First-principles data

Q: What does DFT (r2SCAN) give for ordered AlAs<sub>0.5</sub>Sb<sub>0.5</sub> [Cm] (ordered Cm structure with 44% unlike-atom pairs) (remark: doubtful: it includes the strain energy of another functional's geometry)?
A: The energy relative to the Cm ordering with 61% unlike pairs is 9.924 meV per atom.

Q: What does DFT-PBEsol give for ordered Sn<sub>0.25</sub>Si<sub>0.25</sub>Ge<sub>0.5</sub> [Cm] (ordered Cm structure with 44% unlike-atom pairs) (remark: doubtful: it includes the strain energy of another functional's geometry)?
A: The energy relative to the Cm ordering with 61% unlike pairs is 16.58 meV per atom.